Calculated properties

GeSe, two-dimensional structure, uniaxial strain of +2% in the sheet plane, transverse to the shortest primitive vector, no Poisson relaxation; PET-OMAD-S (machine-learned potential); strain-induced change in total energy: 1.448 meV per atom; 2D uniaxial stress σ (positive in tension): 0.552 N/m
Sr3Ti2SnO9 in P4/mmm, ε_biax = +1.5% in the (001) plane; PBE; strain-induced change in total energy: 5.365 meV per atom; average of the two in-plane principal stresses (tension taken as positive): 4.600 GPa
BeZnSTe in Cm, ε_biax = -0.8% in the (001) plane; r²SCAN; strain-induced change in total energy: 1.099 meV per atom; average of the two in-plane principal stresses (tension taken as positive): -0.981 GPa
ZrPtS4, two-dimensional structure, uniaxially strained in-plane by -2%, normal to a shortest lattice vector; PBE; strain-induced change in total energy: 2.455 meV per atom; 2D uniaxial stress σ (positive in tension): -1.015 N/m
CSi7 in R3, ε_biax = +1.6% in the (0001) plane; PET-MAD-S 1.6 (machine-learned potential); strain-induced change in total energy: 5.162 meV per atom; average of the two in-plane principal stresses (tension taken as positive): 3.192 GPa
Bi3SbTe6 in R3m, ε_biax = -0.5% in the (0001) plane; rev-vdW-DF2; strain-induced change in total energy: 0.393 meV per atom; average of the two in-plane principal stresses (tension taken as positive): -0.290 GPa
Hf3CN2 in P2/m, +3% biaxial strain in the (100) plane; r²SCAN (remark: doubtful); strain-induced change in total energy: 36.74 meV per atom
CeC3O6H3 in R3m, ε_biax = +1% in the (0001) plane; MACE-MPA-0 (machine-learned potential); strain-induced change in total energy: 0.825 meV per atom; average of the two in-plane principal stresses (tension taken as positive): 1.221 GPa
ZrTi3O8 in C222, +2.4% biaxial strain in the (010) plane; GFN1-xTB (tight binding); strain-induced change in total energy: 7.547 meV per atom; average of the two in-plane principal stresses (tension taken as positive): 4.618 GPa
NaFeSn2O6 in C2/c, +1.6% (001) biaxial strain, out-of-plane dimension fixed; MACE-MPA-0 (machine-learned potential) (remark: not the ground state); strain-induced change in total energy: 3.554 meV per atom; average of the two in-plane principal stresses (tension taken as positive): 2.422 GPa
LaSO in Cmce, +1.5% uniaxial strain along [100]; r²SCAN; strain-induced change in total energy: 1.550 meV per atom; uniaxial stress (+ tensile, − compressive): 1.701 GPa
B1 BaSe, +1.5% (001) biaxial strain, out-of-plane dimension fixed; PBE; strain-induced change in total energy: 4.128 meV per atom; average of the two in-plane principal stresses (tension taken as positive): 1.282 GPa
NaCl-type SnSb, +3% (001) biaxial strain, out-of-plane dimension fixed; PET-OMAD-S (machine-learned potential); strain-induced change in total energy: 20.08 meV per atom; average of the two in-plane principal stresses (tension taken as positive): 3.534 GPa
InGa2P3 in P3m1, -1.2% biaxial strain in the (11-20) plane; GFN1-xTB (tight binding); strain-induced change in total energy: 2.990 meV per atom; average of the two in-plane principal stresses (tension taken as positive): -1.714 GPa
ordered ZnS0.8Se0.2 in R3m, uniaxial strain ∥ [0001]: +2%; PBEsol; strain-induced change in total energy: 2.772 meV per atom; uniaxial stress (+ tensile, − compressive): 2.377 GPa
In4Ga3P6As in Cm, +3.38% shear strain between [010] and [100]; r²SCAN; strain-induced change in total energy: 4.355 meV per atom; τ: 1.745 GPa
ordered W0.5Mo0.5Si2 in P2, ε_biax = +1.5% in the (001) plane; LDA (remark: doubtful: it includes the strain energy of another functional's geometry); strain-induced change in total energy: 12.66 meV per atom
SnSSe in C2/m, -1.5% uniaxial strain along [010]; PET-OMat-S+D3(BJ) (machine-learned potential); strain-induced change in total energy: 1.653 meV per atom; uniaxial stress (+ tensile, − compressive): -1.500 GPa
Ni3Al4 in C2/m, +2.4% (100) biaxial strain, out-of-plane dimension fixed; EAM (force field); strain-induced change in total energy: 13.55 meV per atom; average of the two in-plane principal stresses (tension taken as positive): 6.032 GPa
TiGeO4 in Pmmm, uniaxial strain ∥ [100]: +2%, transverse dimensions constant; rigid-ion Morse (force field); strain-induced change in total energy: 5.980 meV per atom; uniaxial stress (+ tensile, − compressive): 9.406 GPa
Ti2TaNbO8 in Pm, +2.4% biaxial strain in the (100) plane; PBEsol; strain-induced change in total energy: 9.684 meV per atom; average of the two in-plane principal stresses (tension taken as positive): 6.064 GPa
delafossite CuAlO2 in R-3m, ε_biax = -1.6% in the (0001) plane; r²SCAN; strain-induced change in total energy: 7.012 meV per atom; average of the two in-plane principal stresses (tension taken as positive): -6.545 GPa
Ga3AlAs4 in P3m1, +1.5% uniaxial strain along [0001]; PBE; strain-induced change in total energy: 2.041 meV per atom; uniaxial stress (+ tensile, − compressive): 1.902 GPa
TaNbV2N4 in Pmm2, ε_biax = +3% in the (001) plane; PET-OMat-S (machine-learned potential); strain-induced change in total energy: 39.57 meV per atom; average of the two in-plane principal stresses (tension taken as positive): 20.34 GPa